| Compound | Space group | Case | Method | Result |
|---|---|---|---|---|
| Fe4Pd4Ni | I4/mmm, tetragonal | (1 0 0)-oriented surface, film thickness 8.0 Å | PBEsol | mean distance to the nearest neighbour 2.523 Å; distance between the film's outermost nuclei 6.666 Å; shortest distance between two atoms 2.404 Å |
| Ga2Si2O7 | P21/c, monoclinic | (0 1 0)-oriented surface, film thickness 4.7 Å | HSE06 | mean distance to the nearest neighbour 1.703 Å; distance between the film's outermost nuclei 3.767 Å; shortest distance between two atoms 1.631 Å |
| Cu4As | I4/m, tetragonal | (1 1 0)-oriented surface, film thickness 12.3 Å | PBEsol | mean distance to the nearest neighbour 2.447 Å; distance between the film's outermost nuclei 11.05 Å; shortest distance between two atoms 2.361 Å |
| AgGe2As3 | Cc, monoclinic | (0 1 0)-oriented surface, film thickness 6.1 Å | r2SCAN | mean distance to the nearest neighbour 2.428 Å; distance between the film's outermost nuclei 4.411 Å; shortest distance between two atoms 2.392 Å |
| Zr2S3 | R-3 | (11-20) surface, 9.2 Å film | r2SCAN | mean distance to the nearest neighbour 2.517 Å; distance between the film's outermost nuclei 9.069 Å; shortest distance between two atoms 2.448 Å |
| V4Ru4Ir5 | I4/m | (100) surface, 14.5 Å film | PBEsol | mean distance to the nearest neighbour 2.543 Å; distance between the film's outermost nuclei 13.77 Å; shortest distance between two atoms 2.417 Å |
| Rh3In4 | R-3m | (0001) surface, 14.5 Å film | r2SCAN | mean distance to the nearest neighbour 2.727 Å; distance between the film's outermost nuclei 12.82 Å; shortest distance between two atoms 2.694 Å |
| Ti2PtSi2 | P4/mbm | (100) surface, 15.4 Å film | r2SCAN | mean distance to the nearest neighbour 2.457 Å; distance between the film's outermost nuclei 14.36 Å; shortest distance between two atoms 2.311 Å |
| Pd6Cu2Ge | C2/m, monoclinic | (0 0 1)-oriented surface, film thickness 15.4 Å | r2SCAN | mean distance to the nearest neighbour 2.505 Å; distance between the film's outermost nuclei 14.58 Å; shortest distance between two atoms 2.409 Å |
| NbSn2 | I4/mcm, tetragonal | (1 0 1)-oriented surface, film thickness 6.5 Å | r2SCAN | mean distance to the nearest neighbour 2.818 Å; distance between the film's outermost nuclei 5.057 Å; shortest distance between two atoms 2.805 Å |
| TaAu5 | P4/mmm, tetragonal | (1 1 0)-oriented surface, film thickness 8.2 Å | r2SCAN | mean distance to the nearest neighbour 2.833 Å; distance between the film's outermost nuclei 6.349 Å; shortest distance between two atoms 2.775 Å |
| Ta5Nb2 | - | (101)-cut slab, roughly 10 Å in thickness, a {710} face of the cubic parent, outermost tantalum substituted with tungsten | PBEsol | mean distance to the nearest neighbour 2.720 Å; height between the outermost atoms 8.563 Å; distance from a replaced site to the nearest atom of the rest of the film 2.625 Å |
| IrNi3 | P4/mmm, tetragonal | (1 1 0)-oriented surface, film thickness 7.3 Å | r2SCAN | mean distance to the nearest neighbour 2.418 Å; distance between the film's outermost nuclei 5.570 Å; shortest distance between two atoms 2.377 Å |
| Pd8GaGe2 | Immm, orthorhombic | (0 0 1)-oriented surface, film thickness 5.8 Å | r2SCAN | mean distance to the nearest neighbour 2.524 Å; distance between the film's outermost nuclei 4.104 Å; shortest distance between two atoms 2.484 Å |
| CeOsSi3 | I4mm, tetragonal | (1 0 0)-oriented surface, film thickness 12.5 Å | r2SCAN | mean distance to the nearest neighbour 2.486 Å; distance between the film's outermost nuclei 10.60 Å; shortest distance between two atoms 2.299 Å |
| Mo3MnAl2C2 | P3m1 | (11-20) surface, 5.9 Å film | PBEsol | mean distance to the nearest neighbour 2.144 Å; distance between the film's outermost nuclei 4.762 Å; shortest distance between two atoms 1.878 Å |
| CoCuSn6 | R-3 | (10-10) surface, 7.0 Å film | PBEsol | mean distance to the nearest neighbour 2.576 Å; distance between the film's outermost nuclei 6.276 Å; shortest distance between two atoms 2.495 Å |
| Heusler ScPt2In | - | (1 1 0)-oriented surface, film thickness 4.6 Å | r2SCAN | mean distance to the nearest neighbour 2.678 Å; distance between the film's outermost nuclei 2.678 Å; shortest distance between two atoms 2.620 Å |
| Sc3Se | Cmcm | (001) surface, 12.7 Å film | r2SCAN | mean distance to the nearest neighbour 2.765 Å; distance between the film's outermost nuclei 11.77 Å; shortest distance between two atoms 2.725 Å |
| NiAgCu5 | R3m, rhombohedral | (11-20)-oriented surface, film thickness 5.2 Å | r2SCAN | mean distance to the nearest neighbour 2.440 Å; distance between the film's outermost nuclei 4.464 Å; shortest distance between two atoms 2.344 Å |
| C54 TiSi2 | Fddd | (110) surface, 8.2 Å film | r2SCAN | mean distance to the nearest neighbour 2.496 Å; distance between the film's outermost nuclei 7.074 Å; shortest distance between two atoms 2.476 Å |
| Ag2GeSSe2 | Cmc21 | (010) surface, 10.7 Å film | HSE06 | mean distance to the nearest neighbour 2.376 Å; distance between the film's outermost nuclei 8.933 Å; shortest distance between two atoms 2.112 Å |
| TiAg2Al | - | (110)-cut slab, approximately 8 Å thick, with Nb on the outermost Ti sites | PBEsol | mean distance to the nearest neighbour 2.696 Å; height between the outermost atoms 6.605 Å; distance from a replaced site to the nearest atom of the rest of the film 2.767 Å |
| V2PtNi8 | C2/m, monoclinic | (1 0 0)-oriented surface, film thickness 12.4 Å | PBEsol | mean distance to the nearest neighbour 2.411 Å; distance between the film's outermost nuclei 11.54 Å; shortest distance between two atoms 2.319 Å |
| CdCl2-type CoCl2 | R-3m, rhombohedral | two-dimensional (2D) nanosheet, 1L | r²SCAN+rVV10 | mean distance to the nearest neighbour 2.427 Å; height between the outermost atoms 2.662 Å; lattice constant a 3.516 Å |
| Hf10Ga6C | P-31m, trigonal | (10-11)-oriented surface, film thickness 8.7 Å | r2SCAN | mean distance to the nearest neighbour 2.539 Å; distance between the film's outermost nuclei 7.940 Å; shortest distance between two atoms 2.116 Å |
| Pd2In | C2/m, monoclinic | (1 1 0)-oriented surface, film thickness 11.1 Å | r2SCAN | mean distance to the nearest neighbour 2.709 Å; distance between the film's outermost nuclei 9.900 Å; shortest distance between two atoms 2.624 Å |
| CoTe2 | C2/m | (110) surface, 10.0 Å film | r2SCAN | mean distance to the nearest neighbour 2.463 Å; distance between the film's outermost nuclei 9.633 Å; shortest distance between two atoms 2.374 Å |
| Gd2CCl | R-3m, rhombohedral | (11-20)-oriented surface, film thickness 3.6 Å | PBEsol | mean distance to the nearest neighbour 2.384 Å; distance between the film's outermost nuclei 1.966 Å; shortest distance between two atoms 2.251 Å |
| TiNb2Ga2 | P4/mbm, tetragonal | (1 0 1)-oriented surface, film thickness 12.4 Å | r2SCAN | mean distance to the nearest neighbour 2.596 Å; distance between the film's outermost nuclei 11.53 Å; shortest distance between two atoms 2.486 Å |
| WNi3 | P63/mmc | (0001) surface, 8.4 Å film | r2SCAN | mean distance to the nearest neighbour 2.494 Å; distance between the film's outermost nuclei 6.302 Å; shortest distance between two atoms 2.485 Å |
| HfTi2N | Cmmm | (100) surface, 4.6 Å film | r2SCAN | mean distance to the nearest neighbour 2.105 Å; distance between the film's outermost nuclei 2.552 Å; shortest distance between two atoms 2.047 Å |